1. bare θ-TaN(0001), ending in Ta, surface Ta atom (bonded to 3 N, and to Si and Cl of the adsorbate; level with the adsorbate-free surface's top heavy atom) beside reacted SiMe3Cl (split into C2H6Si (on Ta), CH3 (on Ta) and Cl (on Ta)), coverage 1.12 per nm²: PBEsol ΔSCF on r²SCAN+rVV10 geometries (remark: its lab check passed, but had no case like this; the surface is metastable, as it has a lower form; other products may be lower) binding energy offset of the tantalum 4f7/2 photoemission peak from the substrate's own peak -0.67 eV